We ran r2SCAN+rVV10 on Na2Se(111) on SrO2(001) and found that its interfacial work of separation is 0.331 J/m², its shortest nearest-neighbor distance across the interface is 2.46 Å and its interface dipole potential step ΔV is -0.117 eV. When hexagonal CdSe(11-20) with a Co2AlSi2(0001) overlayer is calculated with r2SCAN+rVV10 with HSE06 band edges (remark: this method failed a lab check: a barrier's change between two metals on one substrate), the n-type barrier height is -0.216 eV and the p-type barrier height is 1.67 eV. We ran r2SCAN+rVV10 with HSE06 band edges on SrBi2Ta2O9(100) with a Cu3VS4(100) overlayer and found that its hole barrier from Cu3VS4 into SrBi2Ta2O9 is 1.67 eV and its electron barrier from SrBi2Ta2O9 into Cu3VS4 is -0.0626 eV. We ran r2SCAN+rVV10 with HSE06 band edges on Tm2O2S(0001) with a tetragonal GeO2(110) overlayer, fit 2 (remark: 4f levels left out) and found that its hole barrier from GeO2 into Tm2O2S is -3.79 eV and its electron barrier from Tm2O2S into GeO2 is -4.17 eV.